formula  symmetry  functional  bulk modulus K [GPa]
hexagonal GaAu₂Mg  No. 194  r²SCAN  107
tetragonal SnLa₅Si₂  No. 140  r²SCAN  49
tetragonal FeMn₄V₅  No. 123  r²SCAN  96
orthorhombic ZnPd₃Y₄  No. 25  r²SCAN  81
orthorhombic Pd₄MgSb  No. 65  r²SCAN  140
monoclinic VScLa₂S₆  No. 14  r²SCAN  82
NaAlGe  P4/nmm  r²SCAN  42
monoclinic IrPd₂Se₆  No. 12  r²SCAN+rVV10  66